Calculated properties

m-ZrO2, ruthenium atom occupying a zirconium lattice site by DD-RSH-CAM => distance from the Ru atom to its nearest neighbour, O (charge -4) 2.05 Å, displacement of the Ru atom from the lattice site (charge -4) 0.54 Å
alpha-TeO2 [P41212], Ru on Te's site by r2SCAN meta-GGA (remark: this charge state isn't settled) => distance from the Ru atom to its nearest neighbour, O (charge -4) 2.03 Å, displacement of the Ru atom from the lattice site (charge -4) 0.21 Å
zircon-type HfSiO4, ruthenium atom occupying a hafnium lattice site by HSE06 hybrid DFT => distance from the Ru atom to its nearest neighbour, O (charge +2) 1.94 Å, displacement of the Ru atom from the lattice site (charge +2) 0.15 Å, distance from the Ru atom to its nearest neighbour, O (charge +1) 1.97 Å, displacement of the Ru atom from the lattice site (charge +1) 0.31 Å, distance from the Ru atom to its nearest neighbour, O (charge 0) 1.99 Å, displacement of the Ru atom from the lattice site (charge 0) 0.37 Å
rhombohedral YOF, ruthenium atom occupying an yttrium lattice site by DD-RSH-CAM => distance from the Ru atom to its nearest neighbour, O (charge -3) 2.10 Å, displacement of the Ru atom from the lattice site (charge -3) 1.24 Å
alpha-SnO [P4/nmm], ruthenium interstitial defect by r2SCAN+rVV10 => distance from the Ru atom to its nearest neighbour, O (charge +2) 2.19 Å, distance from the Ru atom to its nearest neighbour, O (charge +1) 2.20 Å
polar orthorhombic HfO2 [Pca2_1], ruthenium atom occupying a hafnium lattice site by DD-RSH-CAM => distance from the Ru atom to its nearest neighbour, O (charge -4) 2.01 Å, displacement of the Ru atom from the lattice site (charge -4) 1.01 Å
anatase (TiO2), ruthenium interstitial defect by HSE06 hybrid DFT (remark: the guest may have taken a host atom's site) => distance from the Ru atom to its nearest neighbour, O (charge +6) 1.75 Å, distance from the Ru atom to its nearest neighbour, O (charge +5) 1.84 Å, distance from the Ru atom to its nearest neighbour, O (charge +4) 1.91 Å
YAG (Y3Al5O12) [Ia-3d], Ru on Y's site by DD-RSH-CAM => distance from the Ru atom to its nearest neighbour, O (charge +3) 1.87 Å, displacement of the Ru atom from the lattice site (charge +3) 0.61 Å, distance from the Ru atom to its nearest neighbour, O (charge +2) 1.91 Å, displacement of the Ru atom from the lattice site (charge +2) 0.54 Å, distance from the Ru atom to its nearest neighbour, O (charge +1) 1.98 Å, displacement of the Ru atom from the lattice site (charge +1) 0.55 Å